Computed values

We ran rev-vdW-DF2 on Al(C₂H₅)₃ adsorbed on the Al-terminated Al₃Ti(110) surface pre-covered by 12.9 F nm⁻² (1.4 nm² cell) (remark: this method missed its lab check on clean surfaces; the surface itself rearranges; the search may have missed a lower arrangement of the layer; may include a further rebuilding of the surface) and found that its adsorbate binding energy (negative = attractive) is -1.11 eV.
When a Pbcn SnO₂ (001) slab model (α-PbO₂ prototype, 4 cation layers, no substrate) (indexed on a 4.7 × 5.7 × 5.2 Å cell, bare) is calculated with r2SCAN+rVV10 (remark: not checked against measurements; it may have no barrier to the lower form; only metastable), the mean bond length in cation plane 1 from each surface, averaged over both sides is 2.043 angstrom and the mean bond length in cation plane 2 from each surface, averaged over both sides is 2.061 angstrom.
When the reaction MoO(acac)2(OH)* + H* → MoO(acac)2* + H2O* on Mo(111) (acac: acetylacetonate) is calculated with r2SCAN+rVV10//rev-vdW-DF2 (remark: this method puts whole depositions too far uphill; close to its periodic image, so may depend on the cell's size), the reaction energy with each species adsorbed separately is 1.33 eV.
When a ferroelectric Pca2_1 HfO₂(001) film sandwiched between Ti-terminated TiN(111) electrodes under short-circuit conditions (8 cation planes thick, rock-salt TiN strained to fit the film, abrupt single-domain model, polarization counted from cubic fluorite, with 1/2 O added and 1/2 H added for each outermost cation at its top interface, polarized toward the top interface, planes counted from the interface that the polarization points away from) is calculated with r2SCAN+rVV10 (remark: not checked against measurements), the out-of-plane polar cation–anion displacement δ_z in cation plane 8 is 0.24 angstrom.
We ran DFT (PBEsol) on 1L-GeTe in the SnS-type phase (uniform polarization reversal at fixed lattice) (remark: not checked against measurements) and found that its polarization switching barrier is 6.54 meV per 4-atom cell.
When a MoSSe/MoSSe bilayer whose lower layer has its Se side up and upper layer its Se side down (S-Mo-Se then Se-Mo-S from the bottom), stacked midway between AbA BcB and AbA CaC (at +4% biaxial strain, sites lettered from the bottom, anions in capitals) is calculated with HSE06-D3(BJ) on r2SCAN+rVV10 geometries (remark: not checked against measurements; sensitive to the layer spacing, which this method didn't relax), the total energy referenced to the AbA BcB-stacked structure is 29.47 meV per unit cell.
When one impact of a neutral 25 eV Ar atom on Cl-covered monoclinic HfO₂(1̄11) with 2.3 terminal (on-top) and 6.9 bridging Cl per nm² (incident along the normal, aimed at a point 0.1 Å from the middle of the widest gap between the top atoms, on a line that passes 0.14 Å from O 0.6 Å below the top and 1.89 Å from Hf 0.1 Å below the top, slab at 0 K, at the moment of the greatest force on the projectile) is calculated with RPBE on r2SCAN geometries (remark: not checked against measurements; one trajectory, not a mean), the E_pot − E_pot(slab at rest, projectile at ∞) is 13.35 eV.
When a C atom (bonded to 3 H and C) of intact adsorbed acetic acid on amorphous Ta₂O₅ with 4.7 OH groups/nm² (coverage 0.79 per nm²) is calculated with r2SCAN ΔSCF on r2SCAN+rVV10 geometries (remark: not checked against measurements; one small patch, and a learned potential made the glass; the surface is metastable, as it has a lower form; at best metastable, as a reacted form is lower), the C 1s XPS chemical shift referenced to the C atom bonded to C and 3 H in the free AcOH molecule is -1.08 eV, the initial-state C 1s binding energy shift with respect to C bound to 3 H and another C in gaseous AcOH is 0.21 eV and the final-state contribution to the C 1s core-level shift relative to C bonded to 3 H and C in gas-phase AcOH is -1.29 eV.